First-principles data

[DFT-r2SCAN] ZrO₂:(Al,V) in the polar Pca2₁ phase, on 3.12% and 3.12% of cation sites respectively, no applied stress, Zr₃₀AlVO₆₄ quasirandom supercell (one configuration), homogeneous reversal via polar-spacer layer interchange (remark: the same calculation in r2SCAN+rVV10 missed its lab check; real films switch at far lower fields): intrinsic Ec from the steepest slope of the path (forward) = 6.0 MV/cm, intrinsic coercive field for backward switching, from the steepest slope of the energy path = 6.1 MV/cm